Calculated properties

Crystal & Symmetry & System & Theory & Remark & Result \\
\hline
h-BN & P63/mmc & vacancy of B, at the measured lattice, charge -1, spin 1, about D3h symmetry & r2SCAN on HSE06 geometries & such values missed their lab check; not corrected for spin contamination & spin-spin contribution to the zero-field splitting D 3025 MHz; magnitude of the zero-field splitting parameter E (spin-spin contribution only) 0.00 MHz \\
bare, unpassivated (-111) surface of the monoclinic polymorph of ZrO$_{2}$ & - & surface Zr atom (bonded to 6 O and H, and to N of the adsorbate; 1.3 Å below the adsorbate-free surface's top heavy atom) beside the adsorbed product of the step SiMe3(NMe2) → SiMe3* + NMe2*, at a coverage of 0.75/nm² & r2SCAN ΔSCF on r2SCAN+rVV10 geometries & its lab check passed, but had no case like this; the product may have lower forms; less sure for a transition metal in a compound & XPS chemical shift of Zr 3d5/2 from the substrate component -0.16 eV; initial-state contribution to the Zr 3d5/2 core-level shift relative to the substrate peak -0.09 eV; final-state term of ΔE$_{B}$(Zr 3d5/2) relative to the substrate peak -0.07 eV \\
Si & - & fluorine interstitial defect adjacent to a single vacancy (F$_\text{i}$–Va$_\text{Si}$), most stable geometry for each charge state & DD-r2SCAN & the spin is unsure & P$_{min}$ (q = -1, E$_{F}$ at VBM), lowest principal value of the elastic dipole tensor P$_{ij}$ (P > 0 for expansion) -4.7 eV; intermediate principal value of the force dipole tensor (elastic dipole, positive for dilation of the crystal) in the -1 charge state, E$_{F}$ at the valence band top -2.7 eV; elastic dipole tensor, max. principal value (q = -1, E$_{F}$ at VBM, > 0 for expansion) 5.6 eV \\
HfF$_{4}$(100) with an extra HfF$_{4}$ formula unit & - & reaction Hf* + 4 F* + 3 Sn(acac)2(g) → HfF(acac)3(g) + 3 SnF(acac)(g) at the added Hf atom (originally bonded to 6 F), periodic surface cell, 1.52 nm² in area & ωB97M-V//r2SCAN+rVV10 & r2SCAN+rVV10 missed its lab check on which materials etch & overall energy of reaction per atom etched 1.16 eV \\
amorphous InGaZnO$_{4}$ (a-InGaZnO$_{4}$) & - & O atom (bonded to 2 In and 1 Ga; 2.89 Å from the defect) at interstitial H (charge -1; as a hydroxyl; nearest metals Ga at 2.3 Å, Ga at 2.5 Å, Zn at 2.8 Å, In at 2.9 Å and In at 3.0 Å) & r2SCAN & such values missed their lab check; a learned potential made the glass; it may ionize in a larger cell; metals trap two of the electrons, and in HSE06 such forms are almost never as stable as charge +1; includes a lasting rearrangement of the glass & C_Q(¹⁷O) -5.35 MHz; electric-field-gradient (EFG) asymmetry η 0.51 \\
amorphous In$_{2}$O$_{3}$ (a-In$_{2}$O$_{3}$) & - & O atom (bonded to 3 In; 2.97 Å from the defect) at an O vacancy (charge +2; the missing O was bonded to 4 In; nearest metals In at 2.2 Å, In at 2.4 Å, In at 2.4 Å, In at 2.7 Å and In at 4.0 Å) & LAK on r2SCAN geometries & such values missed their lab check; a learned potential made the glass & C_Q(¹⁷O) 5.65 MHz \\
single Mn atom on freestanding 1T-HfSe$_{2}$ monolayer with two Se vacancies at nearest sites on opposite faces & - & saddle-point geometry for through-sheet diffusion & r2SCAN+rVV10 & the spin state depends on the k-mesh; the top is a crossing of two electronic states & Hirshfeld spin population of Mn, N↑ − N↓ 3.54 Bohr magnetons; total magnetic moment 3 Bohr magnetons \\
ligand-exchange pathway from In(CH$_{3}$)$_{3}$ + AlH$_{3}$ to InH(CH$_{3}$)$_{2}$ + AlH$_{2}$(CH$_{3}$) in the gas phase & - & - & r2SCAN-D4//ωB97X-D3(BJ) & not checked against measurements & ΔH of reaction at 298 K -28.2 kJ/mol \\
CF$_{3}$C(O)CC(O)CFO on Cu(111) & - & - & rev-vdW-DF2 & - & shortest O–Cu bond length between adsorbate and surface 2.03 angstrom; shortest C–Cu bond length between adsorbate and surface 2.06 angstrom; longest intra-adsorbate O-C bond length 1.32 angstrom; longest intra-adsorbate C-F bond length 1.36 angstrom; max. C-C bond length (adsorbate) 1.55 angstrom \\
F replacing O in amorphous HfO$_{2}$ between ruthenium (0001) electrodes & - & 9.1 angstrom from the electrode's outer atomic plane at interface no. 1, inside non-crystalline HfO$_{2}$, bonding partners 3 Hf, 10.5×10¹³ per square centimetre & HSE06 & one site in one model; includes a wider rearrangement of the stack; run without spin; not checked against measurements & formation energy at the metal gate Fermi level, chemical potentials from F$_{2}$ and O$_{2}$ molecules -1.47 eV \\
transition state of the gas-phase reaction Hf(CH3O)3Cp + SiH3NHSiH3 → Hf(N(SiH3)2)(CH3O)3 + CpH & - & singlet path; second reactant: a molecular model of an imide bridge; surface modeled: silicon nitride & ωB97X-D3(BJ) & - & abs(ν$_{imag}$) 1227 1/cm; Hf–Si bond length (additional bond between the reactants) 3.04 angstrom; Mayer bond order of the additional Hf–Si bond between the two reactants 0.13; net charge of the first reactant fragment from Hirshfeld population analysis 0.06 e \\
BN adsorbed on Ni-terminated δ-Ni$_{2}$Si(100) (axes b < a < c) & - & - & r2SCAN+rVV10//rev-vdW-DF2 & the same calculation in rev-vdW-DF2 missed its lab check & E$_{form}$ (ref. BH$_{3}$(g), NH$_{3}$(g), H$_{2}$(g)) -0.70 eV \\
scission of surface-bound CHCC into surface-bound CH and C2 on the Al/Rh termination of RhAl(110) & - & - & r2SCAN+rVV10//rev-vdW-DF2 & the same calculation in rev-vdW-DF2 missed its lab check & E$_{a}$ from the adsorbed reactant 1.37 eV \\
heavily indium-doped 3C-SiC (F-43m, doping concentration 1.8×10²¹ cm⁻³, 3.7% C-site substitution) & - & neutral dopants on a regular lattice, r2SCAN cell of the dopant-free crystal, SOC off & TASK on r2SCAN geometries & not checked against measurements & net magnetic moment per dopant 0.66 Bohr magnetons; magnetic moment of the indium atom 0.17 Bohr magnetons; contribution of In's neighbours to the magnetic moment 0.13 Bohr magnetons \\
zinc-blende BP & - & hydrogen interstitial defect (H$_\text{i}$), charge state +1 & r2SCAN & rough, as an atom is too loosely held to be harmonic; its structure depends on the supercell's size & on-site spring constant k$_{min}$ of hydrogen in the most compliant direction 0.3 eV/Å²; on-site force constant of H along the intermediate principal axis 3.4 eV/Å²; on-site IFC of H (stiffest axis) 20.6 eV/Å² \\
O-site N in amorphous In-Zn mixed oxide ([In]:[Zn] = 2:1) & - & O site with original O–In bond lengths of 2.13, 2.17, 2.18 and 2.24 Å, E$_{F}$ at the CBM, referenced to ½N$_{2}$ and ½O$_{2}$ & HSE06 (relaxed in HSE06) & a learned potential made the glass; not checked against measurements, and a related check on crystals missed; one site in one model; the glass itself moved as HSE06 relaxed it & formation energy of the defect in the +1 charge state 4.81 eV; formation energy of the defect in the 0 charge state 4.89 eV; formation energy of the defect in the -1 charge state 4.44 eV \\